Relaxed structures from a DFT study of the ligand transfer O* + SiF4 → O-SiF3* + F*, which hands F to a top Sn atom (originally bonded to 5 O) on bare rutile SnO2(110)

They can include metastable forms and reference structures, such as a clean host or a free molecule. Learned potentials proposed many of the starting structures, and made any amorphous part.

A slab (F4O96SiSn48), relaxed in r2SCAN+rVV10 with the first 72 atoms held:
149
Lattice="11.7086 0 0 4.0184 10.9974 0 0 0 27.5" pbc="T T F"
O 7.163 0.916 6
O 9.784 2.749 6
O 12.405 4.582 6
O 3.318 6.415 6
O 5.939 8.248 6
O 8.56 10.081 6
Sn 5.852 0 7.164
Sn 8.473 1.833 7.164
Sn 11.095 3.666 7.164
Sn 13.716 5.498 7.164
Sn 4.628 7.331 7.164
Sn 7.25 9.164 7.164
O 9.682 0.104 7.285
O 4.644 1.728 7.286
O 12.303 1.937 7.285
O 7.265 3.561 7.286
O 3.216 3.77 7.285
O 9.886 5.394 7.286
O 5.837 5.603 7.285
O 12.507 7.226 7.286
O 8.458 7.436 7.285
O 3.42 9.059 7.286
O 11.079 9.269 7.285
O 6.041 10.892 7.286
Sn 11.706 0 7.57
Sn 2.619 1.833 7.57
Sn 5.24 3.666 7.57
Sn 7.861 5.498 7.57
Sn 10.482 7.331 7.57
Sn 13.104 9.164 7.57
O 7.163 0.916 8.616
O 9.784 2.749 8.616
O 12.405 4.582 8.616
O 3.318 6.415 8.616
O 5.939 8.248 8.616
O 8.56 10.08 8.616
O 11.706 0 9.556
O 2.619 1.833 9.556
O 5.24 3.666 9.556
O 7.861 5.499 9.556
O 10.482 7.332 9.556
O 13.103 9.165 9.556
Sn 7.163 0.916 10.634
Sn 9.784 2.749 10.634
Sn 12.405 4.582 10.634
Sn 3.317 6.415 10.634
Sn 5.939 8.248 10.634
Sn 8.56 10.081 10.634
O 9.226 0.756 10.745
O 5.099 1.077 10.744
O 11.847 2.589 10.745
O 7.72 2.91 10.744
O 2.76 4.421 10.745
O 10.341 4.743 10.744
O 5.381 6.254 10.745
O 12.962 6.576 10.744
O 8.002 8.087 10.745
O 3.875 8.409 10.744
O 10.623 9.92 10.745
O 6.496 10.242 10.744
Sn 1.308 0.916 10.898
Sn 3.929 2.749 10.898
Sn 6.551 4.582 10.898
Sn 9.172 6.415 10.898
Sn 11.793 8.248 10.898
Sn 14.414 10.081 10.898
O 11.706 0 12.166
O 2.619 1.833 12.166
O 5.24 3.666 12.166
O 7.861 5.498 12.166
O 10.482 7.331 12.166
O 13.104 9.164 12.166
O 7.155 0.92 12.718
O 9.782 2.777 12.721
O 12.393 4.599 12.732
O 3.292 6.427 12.721
O 5.938 8.256 12.718
O 8.555 10.088 12.721
Sn 5.846 0.007 13.99
Sn 8.472 1.838 13.977
Sn 11.099 3.678 14.019
Sn 13.702 5.499 14.019
Sn 4.624 7.335 13.977
Sn 7.245 9.172 13.99
O 9.642 0.167 14.103
O 12.264 1.999 14.126
O 3.172 3.828 14.126
O 5.792 5.662 14.103
O 8.42 7.501 14.135
O 11.031 9.327 14.135
Sn 11.701 0.012 14.248
O 4.679 1.677 14.154
O 7.297 3.506 14.153
Sn 5.23 3.675 14.248
O 9.921 5.355 14.182
Sn 7.849 5.505 14.232
O 12.532 7.181 14.182
O 3.46 9.011 14.153
Sn 13.102 9.178 14.232
O 6.077 10.842 14.154
Sn 2.612 1.842 14.253
Sn 10.473 7.344 14.255
O 7.17 0.897 15.332
O 9.786 2.715 15.317
O 3.349 6.401 15.317
O 5.954 8.234 15.332
O 8.565 10.073 15.336
O 12.415 4.568 15.374
O 7.786 5.551 16.238
O 13.08 9.253 16.238
O 11.687 0.048 16.265
O 2.604 1.854 16.273
O 5.202 3.701 16.265
O 10.427 7.411 16.311
Sn 7.162 0.906 17.319
Sn 9.772 2.747 17.299
Sn 3.323 6.425 17.299
Sn 5.949 8.245 17.319
Sn 8.542 10.106 17.318
Sn 12.367 4.637 17.409
O 10.305 4.702 17.395
O 13.013 6.596 17.395
O 9.177 0.818 17.631
O 5.14 1.033 17.573
O 7.741 2.857 17.55
O 5.34 6.322 17.631
Sn 9.129 6.386 17.646
Sn 11.834 8.279 17.647
O 3.918 8.37 17.55
O 6.523 10.188 17.573
Sn 1.293 0.948 17.725
O 11.779 2.679 17.652
Sn 3.905 2.774 17.725
O 2.699 4.517 17.652
Sn 6.525 4.573 17.709
O 7.991 8.156 17.671
O 10.563 9.954 17.671
Sn 14.431 10.102 17.709
O 7.857 5.485 18.846
O 13.118 9.163 18.846
O 2.631 1.815 18.887
O 5.24 3.65 18.885
O 10.645 7.1 18.873
O 4.031 10.992 18.885
F 12.006 5.154 19.467
Si 11.178 6.338 20.45
F 9.65 6.093 20.791
F 11.93 7.69 20.791
F 11.75 5.521 21.706

A slab (F4O96SiSn48), relaxed in r2SCAN+rVV10 with the first 72 atoms held:
149
Lattice="11.7086 0 0 4.0184 10.9974 0 0 0 27.5" pbc="T T F"
O 7.163 0.916 6
O 9.784 2.749 6
O 12.405 4.582 6
O 3.318 6.415 6
O 5.939 8.248 6
O 8.56 10.081 6
Sn 5.852 0 7.164
Sn 8.473 1.833 7.164
Sn 11.095 3.666 7.164
Sn 13.716 5.498 7.164
Sn 4.628 7.331 7.164
Sn 7.25 9.164 7.164
O 9.682 0.104 7.285
O 4.644 1.728 7.286
O 12.303 1.937 7.285
O 7.265 3.561 7.286
O 3.216 3.77 7.285
O 9.886 5.394 7.286
O 5.837 5.603 7.285
O 12.507 7.226 7.286
O 8.458 7.436 7.285
O 3.42 9.059 7.286
O 11.079 9.269 7.285
O 6.041 10.892 7.286
Sn 11.706 0 7.57
Sn 2.619 1.833 7.57
Sn 5.24 3.666 7.57
Sn 7.861 5.498 7.57
Sn 10.482 7.331 7.57
Sn 13.104 9.164 7.57
O 7.163 0.916 8.616
O 9.784 2.749 8.616
O 12.405 4.582 8.616
O 3.318 6.415 8.616
O 5.939 8.248 8.616
O 8.56 10.08 8.616
O 11.706 0 9.556
O 2.619 1.833 9.556
O 5.24 3.666 9.556
O 7.861 5.499 9.556
O 10.482 7.332 9.556
O 13.103 9.165 9.556
Sn 7.163 0.916 10.634
Sn 9.784 2.749 10.634
Sn 12.405 4.582 10.634
Sn 3.317 6.415 10.634
Sn 5.939 8.248 10.634
Sn 8.56 10.081 10.634
O 9.226 0.756 10.745
O 5.099 1.077 10.744
O 11.847 2.589 10.745
O 7.72 2.91 10.744
O 2.76 4.421 10.745
O 10.341 4.743 10.744
O 5.381 6.254 10.745
O 12.962 6.576 10.744
O 8.002 8.087 10.745
O 3.875 8.409 10.744
O 10.623 9.92 10.745
O 6.496 10.242 10.744
Sn 1.308 0.916 10.898
Sn 3.929 2.749 10.898
Sn 6.551 4.582 10.898
Sn 9.172 6.415 10.898
Sn 11.793 8.248 10.898
Sn 14.414 10.081 10.898
O 11.706 0 12.166
O 2.619 1.833 12.166
O 5.24 3.666 12.166
O 7.861 5.498 12.166
O 10.482 7.331 12.166
O 13.104 9.164 12.166
O 7.162 0.916 12.718
O 9.786 2.751 12.718
O 12.408 4.584 12.721
O 3.315 6.413 12.721
O 5.937 8.246 12.718
O 8.56 10.081 12.718
Sn 5.852 0 13.986
Sn 8.474 1.833 13.983
Sn 11.097 3.667 13.989
Sn 13.715 5.499 14
Sn 4.626 7.33 13.989
Sn 7.249 9.164 13.983
O 9.643 0.162 14.139
O 4.683 1.671 14.139
O 12.264 1.992 14.142
O 7.305 3.505 14.138
O 3.178 3.824 14.147
O 9.924 5.338 14.142
O 5.799 5.659 14.142
O 12.545 7.173 14.147
O 8.417 7.492 14.139
O 3.458 9.004 14.142
O 11.039 9.326 14.139
O 6.08 10.835 14.137
Sn 2.619 1.831 14.247
Sn 5.241 3.665 14.247
Sn 10.481 7.332 14.249
Sn 13.104 9.166 14.249
Sn 11.706 -0.001 14.251
Sn 7.862 5.498 14.251
O 7.162 0.917 15.329
O 9.779 2.748 15.327
O 12.4 4.578 15.334
O 3.323 6.419 15.334
O 5.941 8.252 15.327
O 8.56 10.081 15.329
O 2.626 1.814 16.265
O 5.255 3.652 16.265
O 7.863 5.496 16.27
O 10.469 7.342 16.266
O 13.098 9.181 16.266
O 4.018 10.995 16.27
Sn 7.163 0.915 17.312
Sn 9.779 2.749 17.309
Sn 12.401 4.58 17.327
Sn 3.32 6.419 17.326
Sn 5.941 8.252 17.309
Sn 8.561 10.08 17.311
O 12.998 6.524 17.546
O 9.185 0.81 17.606
O 5.138 1.021 17.61
O 11.801 2.639 17.585
O 7.754 2.853 17.61
O 2.724 4.473 17.556
O 10.373 4.684 17.595
O 5.349 6.315 17.585
O 7.965 8.144 17.606
O 3.919 8.358 17.595
O 10.585 9.975 17.605
O 6.538 10.19 17.61
Sn 1.305 0.921 17.718
Sn 3.929 2.75 17.695
Sn 6.548 4.587 17.718
Sn 9.173 6.412 17.72
Sn 11.795 8.244 17.701
Sn 14.416 10.078 17.72
O 11.706 0.002 18.888
O 2.602 1.87 18.88
O 5.211 3.694 18.88
O 7.859 5.5 18.889
O 10.502 7.314 18.882
O 13.113 9.14 18.882
F 12.698 4.709 19.816
F 3.093 6.181 19.822
Si 2.188 5.233 20.711
F 3.019 4.043 21.234
F 13.306 6.07 21.871

A slab (F4O96SiSn48), relaxed in r2SCAN+rVV10 with the first 72 atoms held:
149
Lattice="11.7086 0 0 4.0184 10.9974 0 0 0 27.5" pbc="T T F"
O 7.163 0.916 6
O 9.784 2.749 6
O 12.405 4.582 6
O 3.318 6.415 6
O 5.939 8.248 6
O 8.56 10.081 6
Sn 5.852 0 7.164
Sn 8.473 1.833 7.164
Sn 11.095 3.666 7.164
Sn 13.716 5.498 7.164
Sn 4.628 7.331 7.164
Sn 7.25 9.164 7.164
O 9.682 0.104 7.285
O 4.644 1.728 7.286
O 12.303 1.937 7.285
O 7.265 3.561 7.286
O 3.216 3.77 7.285
O 9.886 5.394 7.286
O 5.837 5.603 7.285
O 12.507 7.226 7.286
O 8.458 7.436 7.285
O 3.42 9.059 7.286
O 11.079 9.269 7.285
O 6.041 10.892 7.286
Sn 11.706 0 7.57
Sn 2.619 1.833 7.57
Sn 5.24 3.666 7.57
Sn 7.861 5.498 7.57
Sn 10.482 7.331 7.57
Sn 13.104 9.164 7.57
O 7.163 0.916 8.616
O 9.784 2.749 8.616
O 12.405 4.582 8.616
O 3.318 6.415 8.616
O 5.939 8.248 8.616
O 8.56 10.08 8.616
O 11.706 0 9.556
O 2.619 1.833 9.556
O 5.24 3.666 9.556
O 7.861 5.499 9.556
O 10.482 7.332 9.556
O 13.103 9.165 9.556
Sn 7.163 0.916 10.634
Sn 9.784 2.749 10.634
Sn 12.405 4.582 10.634
Sn 3.317 6.415 10.634
Sn 5.939 8.248 10.634
Sn 8.56 10.081 10.634
O 9.226 0.756 10.745
O 5.099 1.077 10.744
O 11.847 2.589 10.745
O 7.72 2.91 10.744
O 2.76 4.421 10.745
O 10.341 4.743 10.744
O 5.381 6.254 10.745
O 12.962 6.576 10.744
O 8.002 8.087 10.745
O 3.875 8.409 10.744
O 10.623 9.92 10.745
O 6.496 10.242 10.744
Sn 1.308 0.916 10.898
Sn 3.929 2.749 10.898
Sn 6.551 4.582 10.898
Sn 9.172 6.415 10.898
Sn 11.793 8.248 10.898
Sn 14.414 10.081 10.898
O 11.706 0 12.166
O 2.619 1.833 12.166
O 5.24 3.666 12.166
O 7.861 5.498 12.166
O 10.482 7.331 12.166
O 13.104 9.164 12.166
O 7.155 0.921 12.717
O 9.816 2.751 12.725
O 12.415 4.568 12.745
O 3.305 6.385 12.725
O 5.937 8.257 12.716
O 8.555 10.088 12.721
Sn 8.481 1.836 13.969
Sn 11.11 3.676 14.049
Sn 13.7 5.487 14.049
Sn 4.622 7.326 13.969
Sn 7.25 9.16 13.99
Sn 9.874 10.995 13.99
O 9.638 0.156 14.128
O 7.31 3.507 14.109
O 9.923 5.342 14.145
O 5.803 5.662 14.128
O 12.543 7.174 14.145
O 8.417 7.493 14.137
O 3.455 8.999 14.109
O 11.04 9.327 14.137
O 4.677 1.67 14.159
Sn 2.621 1.829 14.245
O 12.277 1.981 14.187
Sn 5.254 3.669 14.22
O 3.183 3.81 14.187
O 6.084 10.841 14.159
Sn 15.716 10.985 14.22
Sn 7.866 5.498 14.252
Sn 10.484 7.33 14.254
Sn 13.103 9.16 14.252
O 7.157 0.926 15.329
O 9.756 2.738 15.318
O 3.337 6.437 15.318
O 5.932 8.257 15.329
O 8.559 10.083 15.332
O 12.401 4.587 15.412
O 5.327 3.649 16.226
O 4.001 10.911 16.226
O 2.654 1.782 16.318
O 7.852 5.504 16.27
O 10.462 7.36 16.268
O 13.101 9.175 16.27
Sn 7.159 0.918 17.315
Sn 9.785 2.737 17.303
Sn 3.329 6.41 17.302
Sn 5.938 8.252 17.315
Sn 8.575 10.059 17.313
O 11.802 2.568 17.425
O 2.795 4.457 17.424
Sn 12.413 4.571 17.501
O 10.343 4.656 17.537
O 13.044 6.544 17.536
O 9.188 0.799 17.589
Sn 1.237 0.876 17.571
O 5.105 1.023 17.62
Sn 3.991 2.802 17.571
O 7.755 2.844 17.618
O 5.353 6.305 17.589
O 7.953 8.143 17.609
O 3.925 8.353 17.618
O 10.589 9.986 17.609
O 6.545 10.217 17.619
Sn 6.576 4.592 17.732
Sn 9.188 6.392 17.717
Sn 11.81 8.225 17.716
Sn 14.397 10.06 17.732
O 2.561 1.915 18.904
O 5.234 3.635 18.85
O 7.86 5.517 18.899
O 10.486 7.326 18.873
O 13.087 9.172 18.899
O 4.047 10.993 18.85
F 12.554 4.37 19.415
Si 2.428 2.104 20.521
F 0.944 1.979 20.975
F 3.061 3.452 20.976
F 3.24 0.935 21.187

A slab (F4O96SiSn48), relaxed in r2SCAN+rVV10 with the first 72 atoms held:
149
Lattice="11.7086 0 0 4.0184 10.9974 0 0 0 27.5" pbc="T T F"
O 7.163 0.916 6
O 9.784 2.749 6
O 12.405 4.582 6
O 3.318 6.415 6
O 5.939 8.248 6
O 8.56 10.081 6
Sn 5.852 0 7.164
Sn 8.473 1.833 7.164
Sn 11.095 3.666 7.164
Sn 13.716 5.498 7.164
Sn 4.628 7.331 7.164
Sn 7.25 9.164 7.164
O 9.682 0.104 7.285
O 4.644 1.728 7.286
O 12.303 1.937 7.285
O 7.265 3.561 7.286
O 3.216 3.77 7.285
O 9.886 5.394 7.286
O 5.837 5.603 7.285
O 12.507 7.226 7.286
O 8.458 7.436 7.285
O 3.42 9.059 7.286
O 11.079 9.269 7.285
O 6.041 10.892 7.286
Sn 11.706 0 7.57
Sn 2.619 1.833 7.57
Sn 5.24 3.666 7.57
Sn 7.861 5.498 7.57
Sn 10.482 7.331 7.57
Sn 13.104 9.164 7.57
O 7.163 0.916 8.616
O 9.784 2.749 8.616
O 12.405 4.582 8.616
O 3.318 6.415 8.616
O 5.939 8.248 8.616
O 8.56 10.08 8.616
O 11.706 0 9.556
O 2.619 1.833 9.556
O 5.24 3.666 9.556
O 7.861 5.499 9.556
O 10.482 7.332 9.556
O 13.103 9.165 9.556
Sn 7.163 0.916 10.634
Sn 9.784 2.749 10.634
Sn 12.405 4.582 10.634
Sn 3.317 6.415 10.634
Sn 5.939 8.248 10.634
Sn 8.56 10.081 10.634
O 9.226 0.756 10.745
O 5.099 1.077 10.744
O 11.847 2.589 10.745
O 7.72 2.91 10.744
O 2.76 4.421 10.745
O 10.341 4.743 10.744
O 5.381 6.254 10.745
O 12.962 6.576 10.744
O 8.002 8.087 10.745
O 3.875 8.409 10.744
O 10.623 9.92 10.745
O 6.496 10.242 10.744
Sn 1.308 0.916 10.898
Sn 3.929 2.749 10.898
Sn 6.551 4.582 10.898
Sn 9.172 6.415 10.898
Sn 11.793 8.248 10.898
Sn 14.414 10.081 10.898
O 11.706 0 12.166
O 2.619 1.833 12.166
O 5.24 3.666 12.166
O 7.861 5.498 12.166
O 10.482 7.331 12.166
O 13.104 9.164 12.166
O 7.166 0.894 12.716
O 9.803 2.775 12.724
O 12.399 4.591 12.747
O 3.286 6.406 12.725
O 5.958 8.237 12.716
O 8.571 10.065 12.727
Sn 8.481 1.837 13.961
Sn 4.622 7.326 13.961
Sn 7.252 9.166 14.002
Sn 9.868 10.995 14.002
O 9.65 0.165 14.12
O 4.685 1.668 14.128
O 7.299 3.5 14.108
Sn 11.114 3.674 14.054
Sn 13.701 5.483 14.053
O 5.791 5.653 14.121
O 3.466 9.007 14.108
O 6.083 10.833 14.128
O 12.27 1.986 14.156
O 3.181 3.819 14.156
O 9.921 5.35 14.179
Sn 7.849 5.488 14.215
O 12.536 7.179 14.18
Sn 10.486 7.327 14.243
O 8.428 7.489 14.179
Sn 13.118 9.172 14.215
O 11.04 9.315 14.179
Sn 2.622 1.828 14.256
Sn 5.24 3.659 14.252
Sn 4.022 10.996 14.252
O 7.168 0.927 15.319
O 9.755 2.741 15.319
O 3.335 6.439 15.319
O 5.927 8.246 15.32
O 12.405 4.582 15.42
O 8.554 10.09 15.353
O 7.792 5.466 16.219
O 13.159 9.218 16.219
O 2.652 1.785 16.27
O 5.269 3.63 16.271
O 10.482 7.332 16.323
O 4.04 10.957 16.271
Sn 7.167 0.919 17.302
Sn 9.777 2.753 17.303
Sn 3.316 6.422 17.303
Sn 5.935 8.244 17.302
Sn 8.557 10.085 17.356
O 11.77 2.601 17.503
O 2.775 4.499 17.503
Sn 12.415 4.568 17.518
O 10.323 4.708 17.482
Sn 9.105 6.346 17.548
O 13.001 6.582 17.482
O 7.982 8.108 17.516
Sn 11.88 8.288 17.546
O 10.612 9.946 17.513
O 9.183 0.806 17.593
O 5.161 1.008 17.648
O 7.757 2.856 17.615
O 5.349 6.312 17.592
O 3.912 8.355 17.616
O 6.54 10.16 17.647
Sn 1.301 0.925 17.718
Sn 3.923 2.759 17.718
Sn 6.526 4.567 17.734
Sn 14.437 10.099 17.735
O 7.866 5.539 18.845
O 13.063 9.174 18.845
O 0.01 0 18.903
O 2.611 1.844 18.874
O 5.235 3.655 18.903
O 10.388 7.466 18.931
F 12.331 4.689 19.434
F 8.961 9.518 19.725
Si 9.838 8.252 20.224
F 8.874 7.393 21.086
F 10.976 8.851 21.095

A slab (F4O96SiSn48), relaxed in r2SCAN+rVV10 with the first 72 atoms held:
149
Lattice="11.7086 0 0 4.0184 10.9974 0 0 0 27.5" pbc="T T F"
O 7.163 0.916 6
O 9.784 2.749 6
O 12.405 4.582 6
O 3.318 6.415 6
O 5.939 8.248 6
O 8.56 10.081 6
Sn 5.852 0 7.164
Sn 8.473 1.833 7.164
Sn 11.095 3.666 7.164
Sn 13.716 5.498 7.164
Sn 4.628 7.331 7.164
Sn 7.25 9.164 7.164
O 9.682 0.104 7.285
O 4.644 1.728 7.286
O 12.303 1.937 7.285
O 7.265 3.561 7.286
O 3.216 3.77 7.285
O 9.886 5.394 7.286
O 5.837 5.603 7.285
O 12.507 7.226 7.286
O 8.458 7.436 7.285
O 3.42 9.059 7.286
O 11.079 9.269 7.285
O 6.041 10.892 7.286
Sn 11.706 0 7.57
Sn 2.619 1.833 7.57
Sn 5.24 3.666 7.57
Sn 7.861 5.498 7.57
Sn 10.482 7.331 7.57
Sn 13.104 9.164 7.57
O 7.163 0.916 8.616
O 9.784 2.749 8.616
O 12.405 4.582 8.616
O 3.318 6.415 8.616
O 5.939 8.248 8.616
O 8.56 10.08 8.616
O 11.706 0 9.556
O 2.619 1.833 9.556
O 5.24 3.666 9.556
O 7.861 5.499 9.556
O 10.482 7.332 9.556
O 13.103 9.165 9.556
Sn 7.163 0.916 10.634
Sn 9.784 2.749 10.634
Sn 12.405 4.582 10.634
Sn 3.317 6.415 10.634
Sn 5.939 8.248 10.634
Sn 8.56 10.081 10.634
O 9.226 0.756 10.745
O 5.099 1.077 10.744
O 11.847 2.589 10.745
O 7.72 2.91 10.744
O 2.76 4.421 10.745
O 10.341 4.743 10.744
O 5.381 6.254 10.745
O 12.962 6.576 10.744
O 8.002 8.087 10.745
O 3.875 8.409 10.744
O 10.623 9.92 10.745
O 6.496 10.242 10.744
Sn 1.308 0.916 10.898
Sn 3.929 2.749 10.898
Sn 6.551 4.582 10.898
Sn 9.172 6.415 10.898
Sn 11.793 8.248 10.898
Sn 14.414 10.081 10.898
O 11.706 0 12.166
O 2.619 1.833 12.166
O 5.24 3.666 12.166
O 7.861 5.498 12.166
O 10.482 7.331 12.166
O 13.104 9.164 12.166
O 7.154 0.922 12.716
O 9.816 2.751 12.725
O 12.415 4.568 12.745
O 3.305 6.385 12.725
O 5.937 8.258 12.716
O 8.555 10.088 12.721
Sn 8.48 1.836 13.969
Sn 11.11 3.676 14.05
Sn 13.7 5.487 14.05
Sn 4.622 7.326 13.969
Sn 7.25 9.161 13.99
Sn 9.874 10.995 13.99
O 9.638 0.156 14.128
O 7.31 3.507 14.109
O 9.923 5.342 14.146
O 5.803 5.662 14.128
O 12.543 7.174 14.146
O 8.417 7.493 14.137
O 3.455 8.999 14.11
O 11.039 9.327 14.136
O 4.677 1.67 14.159
Sn 2.621 1.829 14.245
O 12.277 1.981 14.187
Sn 5.254 3.669 14.22
O 3.183 3.81 14.187
O 6.084 10.841 14.16
Sn 15.716 10.985 14.22
Sn 7.866 5.498 14.252
Sn 10.483 7.33 14.254
Sn 13.103 9.16 14.252
O 7.157 0.925 15.329
O 9.756 2.738 15.318
O 3.338 6.437 15.318
O 5.933 8.256 15.329
O 8.559 10.082 15.333
O 12.402 4.586 15.412
O 5.326 3.65 16.226
O 4.001 10.911 16.226
O 2.653 1.784 16.318
O 7.851 5.506 16.27
O 10.461 7.362 16.268
O 13.1 9.176 16.269
Sn 7.159 0.918 17.315
Sn 9.784 2.737 17.302
Sn 3.329 6.41 17.302
Sn 5.938 8.252 17.315
Sn 8.575 10.059 17.314
O 11.803 2.568 17.427
O 2.795 4.457 17.426
Sn 12.413 4.571 17.503
O 10.343 4.656 17.534
O 13.044 6.545 17.534
O 9.188 0.799 17.59
Sn 1.236 0.876 17.57
O 5.104 1.023 17.62
Sn 3.991 2.803 17.571
O 7.755 2.843 17.617
O 5.354 6.305 17.591
O 7.953 8.143 17.612
O 3.925 8.353 17.617
O 10.588 9.986 17.611
O 6.545 10.217 17.619
Sn 6.576 4.591 17.733
Sn 9.188 6.392 17.717
Sn 11.81 8.225 17.716
Sn 14.397 10.06 17.733
O 2.564 1.909 18.904
O 5.234 3.634 18.851
O 7.863 5.514 18.899
O 10.487 7.325 18.873
O 13.088 9.169 18.899
O 4.048 10.993 18.851
F 12.551 4.377 19.418
Si 2.46 2.05 20.527
F 0.982 1.934 21.003
F 3.108 3.381 21.009
F 3.27 0.854 21.144

A slab (F4O96SiSn48), relaxed in r2SCAN+rVV10 with the first 72 atoms held:
149
Lattice="11.7086 0 0 4.0184 10.9974 0 0 0 27.5" pbc="T T F"
O 7.163 0.916 6
O 9.784 2.749 6
O 12.405 4.582 6
O 3.318 6.415 6
O 5.939 8.248 6
O 8.56 10.081 6
Sn 5.852 0 7.164
Sn 8.473 1.833 7.164
Sn 11.095 3.666 7.164
Sn 13.716 5.498 7.164
Sn 4.628 7.331 7.164
Sn 7.25 9.164 7.164
O 9.682 0.104 7.285
O 4.644 1.728 7.286
O 12.303 1.937 7.285
O 7.265 3.561 7.286
O 3.216 3.77 7.285
O 9.886 5.394 7.286
O 5.837 5.603 7.285
O 12.507 7.226 7.286
O 8.458 7.436 7.285
O 3.42 9.059 7.286
O 11.079 9.269 7.285
O 6.041 10.892 7.286
Sn 11.706 0 7.57
Sn 2.619 1.833 7.57
Sn 5.24 3.666 7.57
Sn 7.861 5.498 7.57
Sn 10.482 7.331 7.57
Sn 13.104 9.164 7.57
O 7.163 0.916 8.616
O 9.784 2.749 8.616
O 12.405 4.582 8.616
O 3.318 6.415 8.616
O 5.939 8.248 8.616
O 8.56 10.08 8.616
O 11.706 0 9.556
O 2.619 1.833 9.556
O 5.24 3.666 9.556
O 7.861 5.499 9.556
O 10.482 7.332 9.556
O 13.103 9.165 9.556
Sn 7.163 0.916 10.634
Sn 9.784 2.749 10.634
Sn 12.405 4.582 10.634
Sn 3.317 6.415 10.634
Sn 5.939 8.248 10.634
Sn 8.56 10.081 10.634
O 9.226 0.756 10.745
O 5.099 1.077 10.744
O 11.847 2.589 10.745
O 7.72 2.91 10.744
O 2.76 4.421 10.745
O 10.341 4.743 10.744
O 5.381 6.254 10.745
O 12.962 6.576 10.744
O 8.002 8.087 10.745
O 3.875 8.409 10.744
O 10.623 9.92 10.745
O 6.496 10.242 10.744
Sn 1.308 0.916 10.898
Sn 3.929 2.749 10.898
Sn 6.551 4.582 10.898
Sn 9.172 6.415 10.898
Sn 11.793 8.248 10.898
Sn 14.414 10.081 10.898
O 11.706 0 12.166
O 2.619 1.833 12.166
O 5.24 3.666 12.166
O 7.861 5.498 12.166
O 10.482 7.331 12.166
O 13.104 9.164 12.166
O 7.164 0.908 12.716
O 9.796 2.78 12.725
O 12.395 4.597 12.745
O 3.284 6.414 12.725
O 5.946 8.244 12.716
O 8.565 10.074 12.721
Sn 5.851 0.004 13.99
Sn 8.479 1.839 13.969
Sn 11.109 3.677 14.049
Sn 13.699 5.489 14.049
Sn 4.621 7.328 13.969
Sn 7.246 9.167 13.99
O 9.647 0.166 14.109
O 4.684 1.671 14.137
O 12.267 1.99 14.145
O 7.298 3.503 14.129
O 3.178 3.822 14.145
O 5.791 5.657 14.109
O 3.463 9.009 14.129
O 6.08 10.835 14.137
O 9.918 5.355 14.187
Sn 7.847 5.495 14.22
O 12.533 7.183 14.187
Sn 10.48 7.335 14.245
O 8.424 7.495 14.159
Sn 13.112 9.177 14.22
O 11.036 9.321 14.159
Sn 11.707 0.005 14.252
Sn 2.618 1.835 14.254
Sn 5.236 3.667 14.252
O 7.169 0.908 15.329
O 9.764 2.727 15.318
O 3.345 6.426 15.318
O 5.945 8.239 15.329
O 8.561 10.079 15.332
O 12.409 4.577 15.412
O 7.775 5.515 16.226
O 13.118 9.251 16.226
O 2.639 1.804 16.268
O 5.249 3.66 16.269
O 10.447 7.383 16.319
O 4.018 10.987 16.27
Sn 7.163 0.913 17.315
Sn 9.772 2.754 17.303
Sn 3.316 6.428 17.303
Sn 5.942 8.246 17.315
Sn 8.545 10.103 17.313
O 10.306 4.708 17.424
O 13.007 6.597 17.424
O 11.766 2.62 17.537
O 2.758 4.509 17.537
Sn 12.397 4.594 17.501
O 9.176 0.812 17.618
O 5.148 1.022 17.609
O 7.748 2.859 17.589
O 5.346 6.321 17.618
Sn 9.11 6.362 17.571
O 7.996 8.142 17.62
Sn 11.864 8.288 17.571
O 3.913 8.365 17.589
O 10.574 9.945 17.62
O 6.531 10.177 17.609
Sn 1.291 0.939 17.717
Sn 3.914 2.773 17.717
Sn 6.526 4.573 17.732
Sn 14.431 10.101 17.732
O 2.615 1.838 18.873
O 5.242 3.646 18.898
O 7.868 5.53 18.85
O 10.539 7.25 18.905
O 13.072 9.169 18.85
O 4.034 10.989 18.898
F 12.255 4.796 19.415
Si 10.671 7.06 20.521
F 10.043 5.71 20.974
F 12.155 7.19 20.975
F 9.855 8.224 21.189
